[RPBE] Si_Ni at the Σ3 (111)[1-10] STGB in fluorite-structured NiSi2, 1 antisite/0.88 nm² (remark: not checked against measurements): Rice-Wang strengthening energy per antisite atom (positive = strengthening, negative = embrittling), antisite atom at its most stable site on either fracture surface = 0.13 eV
[rev-vdW-DF2] Hf in place of one Rh atom 4.5 Å below the stepped Rh(211) surface: height of Hf relative to the top atomic plane of the clean surface = -4.52 Å, shift of Hf from its lattice site = 0.03 Å, Hf–Rh NN distance = 2.71 Å, Bader effective charge of Hf = 1.56 e, largest shift in a host atom's position = 0.08 Å
[transition-state theory on HSE06-D3(BJ)//r2SCAN+rVV10] Cu2O(100) with a bridging OH density of 5.6 nm⁻², as a model of the native oxide on Cu, MoCl5 adsorbed on a full inhibitor layer of ethanol (bound by EtOH + OH* → C2H5O* + H2O; 5.6 per nm²), A = 1.43 nm², P = 10 Pa (remark: not checked against measurements; its electronic state is in doubt; the adsorbed precursor is ionized, so this holds only at about one per cell; with estimated vibrations): log10 of the equilibrium fractional coverage by the intact molecule at 400 °C, ignoring reactions = -7.5
[optB88-vdW//rev-vdW-DF2] Ru(EtCp)(dmpd) adsorbed on Ru(0001) precovered with 1.3 dmpd per nm², 1.59 nm² cell, dmpd: 2,4-dimethylpentadienyl (remark: the same calculation in rev-vdW-DF2 missed its lab check on clean surfaces; it binds differently on the clean surface): ΔΔE_ads vs. clean surface (positive = weaker binding) = 0.13 eV
[ωB97M-V//ωB97X-D3(BJ)] VO(OH) + O⁺ dissociation channel of isolated VO2(OH)⁺ (remark: not checked against measurements; unsure, as CCSD(T) disagrees; the double hybrid and the other functionals disagree): D(0 K) = 8.37 eV
[r2SCAN+rVV10] Br2 on unpassivated, bare Ir(111), coverage 0.98 per nm², reacted: split into 2 × Br (on Ir), 1 Br-Br bond opened: nonlocal dispersion contribution to the adsorption energy = -0.50 eV
[RPBE] interstitial B at the (112)[1-10] symmetric tilt grain boundary in C11b MoSi2, 1.22 solute atoms per nm² (remark: not checked against measurements): segregation energy from the same sort of site in bulk MoSi2 (negative if bound) at the most stable site = -1.68 eV
[r2SCAN+rVV10] coincidence interface of NiAl(110) with Ta-terminated WC-type TaN(0001), commensurate 13:20 interface supercell, rotated 16.1°, TaN strained 1.5%/-0.6% (remark: not checked against measurements; an idealized interface): work of cleaving inside the NiAl, leaving its interfacial layer attached = 3.59 J m-2
[PBEsol ΔSCF on r2SCAN geometries] ZnGaInO4 (P2/m), Hf(In) defect, Ga and Zn ordered in rows, charge +1, on the In site with 6 O at 2.17 to 2.23 Å, atom: O with 2 Ga at 1.86 to 2.06 Å and 2 Zn at 2.04 Å, 5.0 Å from the defect (remark: such values missed their lab check): O 1s BE shift referenced to the same crystallographic site in the pristine host = 0.67 eV, O 1s BE shift referenced to the mean over O sites in the pristine host = 0.77 eV
[LAK on r2SCAN geometries] non-crystalline In-Zn oxide of metal composition In:Zn = 2:1, In atom (bonded to 6 O at 2.11 to 2.37 Å), defect-free, melt-quenched sample 1 (remark: such values missed their lab check, which had only other elements; a learned potential made the glass): QCC C_Q for In-115 = 176 MHz
[ωB97X-D3(BJ)] product complex of the vapor-phase ligand redistribution Ta(CH3)3Cl2 + AlH3 → TaH(CH3)2Cl2 + AlH2(CH3), singlet state: Mayer bond index of the additional Cl–Al bond joining the two reactants = 0.66, net Hirshfeld charge on the first reactant moiety = -0.01 e
[HSE06 on r2SCAN geometries (VASP)] Si (Fd-3m), carbon at a substitutional silicon site at the extrinsic stacking fault on the (111) plane, charge q = 0, vs. the same site in the bulk crystal (remark: not checked against measurements): site energy ΔE in a cubic (ABC) stacking environment, 1.2 Å from the central plane of the planar defect = 0.018 eV, E_seg (hexagonal stacking, 2.0 Å from the fault midplane) = 0.040 eV, site energy ΔE in a cubic (ABC) stacking environment, 5.1 Å from the central plane of the planar defect = 0.000 eV
[r2SCAN+rVV10] β-Si3N4(0001) with 6.0 NH2 and 6.0 NH per nm², band of the symmetric Mo-Cl stretch of Cl bonded to Mo (one mode per cell) at the reacting site after the step N-H* + MoCl5 → N-MoCl4* + HCl, 1.5 nm² cell (remark: not checked against measurements; the product may have lower forms; less sure, as it couples to atoms that were held): infrared intensity I_⊥ (per cell, field perpendicular to the surface plane) = 8.0 km/mol
[r²SCAN] Ga2O3 in the amorphous phase, O atom (bonded to 3 Ga at 1.85 to 1.98 Å), defect-free, melt-quenched sample 1 (remark: such values missed their lab check; a learned potential made the glass): C_Q(¹⁷O) = -4.74 MHz, electric field gradient asymmetry parameter = 0.72
[HSE06 ΔSCF on r2SCAN+rVV10 geometries] α-cristobalite SiO2(101) with OSiMe3 and OH coverages of 2.4 and 2.4 nm⁻², C atom (in a molecule with no bond to the surface; bonded to H, N and C; one of 2 alike) of intact adsorbed pyridine, at a coverage of 0.61/nm² (remark: not checked against measurements; one of several forms of this termination): core-level C 1s binding-energy shift (relative to C bonded to H, N and C in gaseous pyridine) = -0.43 eV
[r2SCAN with spin–orbit coupling] 3R-Nb2CS2, after r2SCAN structural relaxation (remark: without dispersion, so weakly bound layers or chains may lie too far apart): product of bulk resistivity and electron mean free path for current along a, with constant mean free path = 13.4 ×10⁻¹⁶ Ω m², c-axis ρ₀λ figure of merit in the constant-mean-free-path approximation = 176 ×10⁻¹⁶ Ω m², resistivity × mean free path (constant MFP, based on direction-averaged conductivity) = 19.4 ×10⁻¹⁶ Ω m²